Computed values

When Sr₃NbTi₂O₉ in P4/mmm (ε_biax = -1.5% in the (001) plane) is calculated with GGA-PBE (remark: doubtful), the density of states within about 0.4 eV of the Fermi level is 0.180 states/eV per atom.

When HfSiO4 in Cmmm is calculated with PET-OMat-S (machine-learned potential), the lowest optical phonon at the zone centre (negative if imaginary) is 147.8 cm⁻¹.

We ran PET-OMAD-S (machine-learned potential) on ordered GaP₀.₅Sb₀.₅ in P-4m2 ((001) plane strained biaxially by +3%, remaining dimensions unchanged) and found that its lowest optical phonon at the zone centre (negative if imaginary) is 77.22 cm⁻¹.

When GeSi₅C₆ in P3m1 (-1.5% [11-20] uniaxial strain) is calculated with GGA-PBEsol, the mean electron effective mass is 0.46 electron masses.